Compound & Space group & System & measured & Functional & Result \\
\hline
Ti$_2$ZnN MAX phase & - & - & - & r²SCAN & modulus of elasticity in shear 103 GPa; Young's modulus E 253 GPa \\
Ho$_6$ScSe$_8$ (holmium scandium selenide) & Fm$\bar{3}$m & - & - & r²SCAN & incompressibility 79 GPa \\
SrWN$_3$ (strontium tungsten nitride) & P1 & - & - & r²SCAN & atomic volume 14 Å3/atom \\
OsAl & Pm-3m & (221) surface & - & r²SCAN & work function φ 4.9 eV \\
Sr3Fe3SbSi2O14 & P321 & - & - & r²SCAN+U & incompressibility 102 GPa \\
Ba$_2$CuScO$_4$ (barium copper scandium oxide) & P4/mmm & (110)-oriented surface & - & r²SCAN & surface formation energy 0.9 J/m^2 \\
calcium ferrite-type magnesium aluminum oxide & Pnma & - & MgAl2O4 (spinel, Fd-3m): thermal conductivity = 15.1 W/(m K) (ceramic) & Boltzmann equation in r²SCAN & fraction of the phonon thermal conductivity carried by interband tunneling at 300 K (r2SCAN BTE) 11.11 %; κ$_L$,max/κ$_L$,min at 300 K (r2SCAN, BTE) 2.71; worst-direction phonon thermal conductivity k$_{ph}$ at 300 K (Boltzmann transport, r2SCAN) 5.95 W m-1 K-1; r2SCAN BTE mode-averaged phonon linewidth normalized by frequency at 300 K 1.83 %; κ$_l$,avg at T = 300 K (r²SCAN) 9.43 W m-1 K-1 \\
hawleyite (cadmium(II) sulfide) & - & - & electronic permittivity = 5.27 (zincblende) & r²SCAN & r2SCAN high-frequency relative permittivity 5.49 \\
L12 Pd$_3$Sn & Pm$\bar{3}$m & start: r²SCAN & - & G₀W₀@r²SCAN & G0W0 quasiparticle weight at the Fermi level (r2SCAN starting point) 0.70; G0W0 band narrowing at the Fermi level (r2SCAN starting point) 3 %; occupied quasiparticle bandwidth from one-shot GW on r2SCAN 6.60 eV \\
Ni$_3$Be$_2$Si (nickel beryllium silicide) & P$\bar{3}$m1 & - & - & r²SCAN+rVV10 & formation energy per atom -0.5 eV atom⁻¹ \\
Ga2Sn2Se5 & Pna21 & - & - & r²SCAN & net magnetization 0.0 Bohr magnetons per atom \\
Cu2CdGeTeS3 & Cm & - & - & HSE06 & atomic volume 22 Å3/atom \\
Ni$_2$V$_4$O$_9$ (nickel vanadium oxide) & Cc & temperature: 300 & - & HSE06 & HSE06-BTE ratio of four-phonon to total scattering for heat-conducting modes at T = 300 K 2.9 %; mean free path above which phonons carry half of the heat at 300 K (Boltzmann transport, HSE06) 47.4 nm \\
Ti$_5$In$_2$C$_3$ (titanium indium carbide) & R$\bar{3}$m & - & - & r²SCAN & λ⟨ω²⟩ (r2SCAN) 285 meV²; logarithmically averaged phonon energy ħω_log 32.9 meV \\
indium oxyhydroxide & Pmn2$_1$ & - & - & r²SCAN's bands fitted to HSE06's (with spin-orbit coupling) & electronic band gap used (HSE06 hybrid functional, spin-orbit effects included) 3.53 eV \\
V$_6$AlGe (vanadium aluminum germanide) & P4/mmm & (312)-oriented surface & - & r²SCAN & surface formation energy 2.4 J/m^2 \\
Sr$_5$Ag$_2$O$_8$ (strontium silver oxide) & Immm & (001)-oriented surface & - & r²SCAN & ionization potential 3.2 eV \\
Ba$_2$GeP$_2$ & P2$_1$/c & temperature: 300, mass of: Ge, mass: 300.0 & - & Boltzmann equation in r²SCAN+rVV10, with Ge's mass set to 300 & κ$_l$,avg (300 K, BTE, r2SCAN, mass of one element modified) 1.78 W m-1 K-1; maximum directional κ$_L$ at 300 K from the r2SCAN phonon Boltzmann transport equation with one element's mass modified 2.10 W m-1 K-1; minimum over directions of the lattice thermal conductivity κ$_l$ at 300 K from r2SCAN Boltzmann transport with mass substitution on one element 1.58 W m-1 K-1; ratio of maximum to minimum directional lattice thermal conductivity at 300 K from the Boltzmann transport equation with r2SCAN and an altered atomic mass for one element 1.33; isotopically pure average lattice thermal conductivity at 300 K (r2SCAN, BTE, one element's mass changed) 1.83 W m-1 K-1; r²SCAN BTE mode-averaged phonon linewidth normalized by frequency at 300 K with mass substitution on one element 1.25 % \\
intermetallic HfNb$_2$Mo & Immm & - & - & r²SCAN & formation energy per atom -0.1 eV atom⁻¹ \\
Ta$_2$CrB$_6$ (tantalum chromium boride) & P6/mmm & - & - & r²SCAN & width of the energy window where the principal components of Re ε differ in sign 0.00 eV; C* value in CIELAB colour space 5; lightness in CIE L*a*b* colour space 81; a* (+ red, − green) 1; CIELAB b* 4; lowest plasma energy ħω_p over all polarisations 5.22 eV \\
stannite Ag$_2$CdGeSe$_4$ & - & (001)-oriented surface & - & r²SCAN & ionization potential 5.2 eV \\
NaInCl3 & R3 & - & - & r²SCAN+rVV10 & atomic volume 27 Å3/atom \\
intermetallic Ti$_2$VPd & Fm$\bar{3}$m & - & - & r²SCAN & modulus of elasticity in shear 53 GPa; Young's modulus E 140 GPa \\
Ag$_2$MgGeSe$_4$ & I$\bar{4}$ & - & - & r²SCAN's bands fitted to HSE06's (with spin-orbit coupling) & electronic band gap used (HSE06 hybrid functional, spin-orbit effects included) 1.54 eV \\